At the DFT (r2SCAN) level, monoclinic Ge2 Mo3 Si4 [C2] shows a ⟨dNN⟩ (Mo site, 10-fold coordination) of 2.653 Å.